First-principles data

[HSE06] TiAu5 [Cmmm]: density of states within about 0.2 eV of the Fermi energy = 0.329 states/eV per atom, near-EF spin polarization = 4.77 %, maximum site-projected spin moment = 0.961 Bohr magnetons
[PET-OMat-S (machine-learned potential)] L12-ordered CoPt3, +3.6% shear deformation between [110] and [001]: ΔE vs. the undeformed cell = 6.047 meV/atom, σ_shear = 3.678 GPa
[r²SCAN] Sr3ZnN [Pm-3m]: theoretical density = 3.962 g/cm^3, avg. NN distance rNN = 2.834 Å, length of lattice vector a = 5.235 Å, ⟨d⟩ from the Sr site to its 2 NNs = 2.617 Å
[PBEsol] CaPt2BP [I4mm] (remark: without LO-TO splitting): highest Γ-point phonon frequency = 567 cm^-1
[HSEsol+SOC] Mo2TaW2N5 [P3m1]: density of states within about 0.2 eV of the Fermi energy = 0.372 states/eV per atom
[LDA] Ni3AgN [Pm-3m], +3% (001) biaxial strain: density of states within about 0.2 eV of the Fermi energy = 1.037 states/eV per atom, maximum site-projected spin moment = 0.000 Bohr magnetons, ΔE vs. the undeformed cell = 21.17 meV/atom, direction-averaged in-plane stress σip (positive for tension) = 10.32 GPa
[HSE06] Sr2SnI6 [C2/m]: calculated Eg (direct) = 3.186 eV
[LAK] HfRh6Ga [P4/mmm] (remark: doubtful: it includes the strain energy of another functional's geometry): ΔEf = -0.5 eV per atom
[r²SCAN+D4] RbLiZnS2 [C2/c], +1.5% (100) biaxial strain: calculated Eg (direct) = 3.215 eV
[r²SCAN] cubic pyrochlore calcium pyrotantalate, under uniaxial strain of -1.5% in the [111] direction: lowest optical phonon frequency at Γ (imaginary shown as negative) = 46.55 cm^-1, ⟨ε∞⟩ = 4.485, directionally averaged long-wavelength refractive index = 2.118, optical anisotropy Δn (ne − no) = -0.009
[DD-RSH-CAM] LiBaOH [P4/nmm]: calculated bandgap = 4.3 eV
[r²SCAN] CsKS2 [Imm2]: electron band mass = 0.72 m_0
[r²SCAN] MgZn4S3Te2 [Cm] (remark: doubtful): orientationally averaged effective hole mass (harmonic average) = 0.364 m_0
[HSE06] Be6S5O [P31m]: Γ-point frequency of the computational cell's topmost phonon branch = 683.0 cm^-1, enthalpy of mixing ΔH_mix from the P63mc end members BeO and BeS = 104.4 meV/atom
[HSE06] HgSb2 [P-3m1]: density of states within about 0.4 eV of the Fermi energy = 0.273 states/eV per atom
[HSE06] Y2Ga2AlSb5 [R3m]: calculated bandgap = 0.9 eV
[PBEsol] Al4GaNAs4 [I-4]: ΔEf = -0.5 eV per atom
[PBEsol] SrAu2 [Fd-3m]: ΔEf = -0.6 eV per atom
[HSE06] Mg4PdAg2 [R-3m]: density of states within about 0.2 eV of the Fermi energy = 0.320 states/eV per atom
[r²SCAN+rVV10] BaMgAl3 [I-4m2]: ΔEf = -0.2 eV per atom
[M05-2X] Sc2C3N6 [R-3c]: calculated bandgap = 7.7 eV
[PBEsol] hexagonal-diamond germanium, under uniaxial strain of +2% in the [1-100] direction: ΔE vs. the undeformed cell = 3.302 meV/atom, σ (uniaxial, tension positive) = 2.313 GPa
[PBEsol] In4Al3As2P5 [R3m]: orientationally averaged effective hole mass (harmonic average) = 0.196 m_0, Voigt–Reuss–Hill shear modulus = 35.07 GPa, isotropic Young's modulus in the Voigt–Reuss–Hill (VRH) scheme = 90.25 GPa, elastic constant C11 = 123.8 GPa, elastic constant C12 = 46.76 GPa
[vdW-DF3-opt1] Nb3Se [Pm-3n]: calculated bandgap = 0.0 eV
[PBEsol] Mg3VO4 [P2/c], -3.6% biaxial strain in the (100) plane (remark: without LO-TO splitting): highest Γ-point phonon frequency = 617 cm^-1
[r²SCAN] Lu2SSeH2 [P-3m1] (remark: without LO-TO splitting): highest Γ-point phonon frequency = 1201 cm^-1
[r²SCAN] CsYO2 [P6_3/mmc]: lowest optical phonon frequency at Γ (imaginary shown as negative) = 45.09 cm^-1, mean phonon thermal conductivity κph at a temperature of 300 K = 7.796 W/(m K), phonon thermal conductivity perpendicular to the c-axis at 300 K = 8.610 W/(m K), κL,c(300 K) = 6.168 W/(m K), mean κ_lat of the monoisotopic crystal at T = 300 K = 7.798 W/(m K)
[r²SCAN] AgCuGa2S2Te2 [C2]: ⟨d⟩ from the Ga site to its 4 NNs = 2.472 Å
[r²SCAN] Mg2CoZn2Cu [C2/m]: ΔEf = -0.1 eV per atom
[r²SCAN] zinc telluride [P6_3/mmc]: length of lattice vector a = 4.064 Å, lattice parameter c = 6.631 Å, theoretical density = 6.757 g/cm^3, avg. NN distance rNN = 2.873 Å, average bond length from Zn to its 6 closest atoms = 2.873 Å [observed: ZnTe (zincblende, F-43m): density = 5.65 g/cm³ (300 K)]
[PBEsol] Y2Pt3Zn [R-3m]: density of states within about 0.2 eV of the Fermi energy = 0.473 states/eV per atom, Voigt–Reuss–Hill shear modulus = 65.20 GPa, isotropic Young's modulus in the Voigt–Reuss–Hill (VRH) scheme = 171.6 GPa, elastic constant C11 = 282.7 GPa, elastic constant C12 = 88.09 GPa, elastic constant C13 = 97.21 GPa
[RS-DDH] In5Ga2P5As2 [R3m]: calculated Eg (direct) = 0.714 eV